{"compound": "HfTiSnC", "space_group": "P-6m2", "method": "r²SCAN", "EFG Vzz (Hf) [×10²¹ V/m²]": 12.3, "asymmetry parameter η of the Hf EFG tensor": 0.00, "magnitude of the Hf quadrupole coupling constant [MHz]": 1001, "maximum hafnium nuclear quadrupole resonance (NQR) frequency [MHz]": 215, "EFG Vzz (Ti) [×10²¹ V/m²]": 1.65, "asymmetry parameter η of the Ti EFG tensor": 0.00}
{"compound": "orthorhombic Ca4 F5 N1", "space_group": "Immm, orthorhombic", "method": "r²SCAN", "EFG Vzz (N) [×10²¹ V/m²]": 1.59, "asymmetry parameter η of the N EFG tensor": 0.29, "magnitude of the N quadrupole coupling constant [MHz]": 0.784, "maximum nitrogen nuclear quadrupole resonance (NQR) frequency [MHz]": 0.646}
{"compound": "tetragonal Cu2 Ge1 La1 Si1", "space_group": "I4mm, tetragonal", "method": "r²SCAN", "EFG Vzz (La) [×10²¹ V/m²]": 2.64, "asymmetry parameter η of the La EFG tensor": 0.00, "magnitude of the La quadrupole coupling constant [MHz]": 13.1, "maximum lanthanum nuclear quadrupole resonance (NQR) frequency [MHz]": 2.81, "EFG Vzz (Cu) [×10²¹ V/m²]": -1.23, "asymmetry parameter η of the Cu EFG tensor": 0.11}
{"compound": "orthorhombic Ca1 Pt5 Si2", "space_group": "Immm, orthorhombic", "method": "r²SCAN", "EFG Vzz (Ca) [×10²¹ V/m²]": 1.96, "asymmetry parameter η of the Ca EFG tensor": 0.37, "magnitude of the Ca quadrupole coupling constant [MHz]": 1.93, "maximum calcium nuclear quadrupole resonance (NQR) frequency [MHz]": 0.408, "EFG Vzz (Si) [×10²¹ V/m²]": 3.81, "asymmetry parameter η of the Si EFG tensor": 0.25}
{"compound": "rhombohedral Al8 Eu3 Gd1", "space_group": "R3m, rhombohedral", "method": "r²SCAN", "EFG Vzz (Gd) [×10²¹ V/m²]": 1.63, "asymmetry parameter η of the Gd EFG tensor": 0.00, "magnitude of the Gd quadrupole coupling constant [MHz]": 50.2, "maximum gadolinium nuclear quadrupole resonance (NQR) frequency [MHz]": 25.1}
{"compound": "monoclinic Ca1 Ru2 Si4 Sr1", "space_group": "Pm, monoclinic", "method": "r²SCAN", "EFG Vzz (Sr) [×10²¹ V/m²]": 0.69, "asymmetry parameter η of the Sr EFG tensor": 0.77, "magnitude of the Sr quadrupole coupling constant [MHz]": 5.12, "maximum strontium nuclear quadrupole resonance (NQR) frequency [MHz]": 0.811, "EFG Vzz (Ca) [×10²¹ V/m²]": -0.21, "asymmetry parameter η of the Ca EFG tensor": 0.54}
{"compound": "orthorhombic zinc selenite", "space_group": "Pbca, orthorhombic", "method": "r²SCAN", "EFG Vzz (Zn) [×10²¹ V/m²]": -3.60, "asymmetry parameter η of the Zn EFG tensor": 0.68, "magnitude of the Zn quadrupole coupling constant [MHz]": 10.6, "maximum zinc nuclear quadrupole resonance (NQR) frequency [MHz]": 2.96, "EFG Vzz (Se) [×10²¹ V/m²]": -36.2, "asymmetry parameter η of the Se EFG tensor": 0.12}
{"compound": "monoclinic C1 Hf6 O1", "space_group": "C2/m, monoclinic", "method": "r²SCAN", "EFG Vzz (C) [×10²¹ V/m²]": -0.56, "asymmetry parameter η of the C EFG tensor": 0.59, "EFG Vzz (O) [×10²¹ V/m²]": -0.96, "asymmetry parameter η of the O EFG tensor": 0.23, "magnitude of the O quadrupole coupling constant [MHz]": 0.594, "maximum oxygen nuclear quadrupole resonance (NQR) frequency [MHz]": 0.176}